[r²SCAN+rVV10] HfTi2O6 [Pbcn, no. 60]: net magnetic moment μ = 0.0 μ_B/atom
[r²SCAN+U] poitevinite (CuSO4·H2O): calculated band gap = 2.4 eV
[DFT-r2SCAN] FeCo2Al3 [P4/mmm]: rigidity modulus = 116 GPa, modulus of elasticity = 279 GPa
[r²SCAN+rVV10] ScIn5S4 [P63/mmc]: cell volume per atom = 24 Å3/atom
[DFT-r2SCAN] Na2Be2Ni7ScAl12O36 [P3, no. 143]: cell volume per atom = 9 Å3/atom
[r²SCAN+rVV10] NiGaTe2 [R-3m, no. 166]: formation energy per atom = -0.3 eV/atom
[r²SCAN+rVV10] MgNi5As4 [Amm2, no. 38]: cell volume per atom = 14 Å3/atom
[DFT-r2SCAN] Zn3HfO5 [Pbcm, no. 57]: formation energy per atom = -2.2 eV/atom
[DFT-r2SCAN] CaSO4 [I41/a]: formation energy per atom = -2.3 eV/atom [lab value: CaSO4 (Cmcm): formation enthalpy = -338.73 kcal/mol (single crystal, 298 K, insoluble form)]
[OFR2] CoRhBi2 [P-3m1, no. 164]: mass density = 12.40 g/cm3, N(E_F) = 0.69 per eV per atom
[r²SCAN+U] Cs6Fe9O16 [R32, no. 155]: formation energy per atom = -1.7 eV/atom
[DFT-r2SCAN] SiB10P10 [I41md]: mass density = 2.94 g/cm3, E_compound − E_competing phases = 29 meV/atom, cohesive energy per atom = 5.22 eV/atom
[DFT-r2SCAN] Ta3Mo3C [P21/m], no spin: formation energy per atom = -0.3 eV/atom
[AFQMC on cohesion (with the RPA's size correction)] BaAgAs [P6_3/mmc, no. 194]: atomisation energy per atom calculated with AFQMC = 3.41 eV/atom, ratio of the correlation contribution to the total cohesive energy = 50 %
[DFT-r2SCAN] Fe4Be23B4 [R-3m, no. 166] (remark: the magnetic order is undecided): net magnetic moment μ = 0.1 μ_B/atom
[r²SCAN+U] LuCuO3 [Pbcm, no. 57]: bulk modulus = 153 GPa
[r²SCAN+U] 4H-BaMnO3 (11-20): γ_surf = 1.2 J/m2
[DFT-r2SCAN] La2Be2GeSi [P-6m2, no. 187]: mass density = 5.32 g/cm3, E_compound − E_competing phases = 6 meV/atom, cohesive energy per atom = 4.66 eV/atom, N(E_F) = 0.36 per eV per atom
[r²SCAN0] BaV2F12 [Fd-3, no. 203]: calculated minimum vertical gap between the valence and conduction bands = 6.47 eV, mass density = 1.47 g/cm3, E_compound − E_competing phases = 50 meV/atom
[DFT-r2SCAN] BaNb2Co2As4 [Pmna]: formation energy per atom = -0.6 eV/atom
[DFT-r2SCAN] Gd7Ni4Sb7 [R3, no. 146]: mass density = 8.14 g/cm3, E_compound − E_competing phases = 11 meV/atom, cohesive energy per atom = 4.66 eV/atom, N(E_F) = 0.12 per eV per atom
[r²SCAN+U] Cu2Ni5O8 [P4/mnc]: rigidity modulus = 84 GPa, modulus of elasticity = 217 GPa
[a learned potential, harmonic, on a structure that the potential relaxed and DFT didn't] AgSbS2 [C2/c, no. 15]: frequency of the softest zone-centre optic mode with a machine-learning interatomic potential (negative when imaginary) = 39 1/cm, highest Γ-point phonon frequency without LO-TO splitting (machine-learning potential) = 309 1/cm, lowest vibrational wavenumber among modes that double the unit cell (machine-learned force field, negative when imaginary) = -57 1/cm, most negative phonon frequency (MLIP, 0 if no imaginary modes) = -57 1/cm, MLIP maximum phonon frequency = 344 1/cm
[r²SCAN+U] GaTi3O6 [P1, no. 1]: mass density = 4.22 g/cm3, E_compound − E_competing phases = 59 meV/atom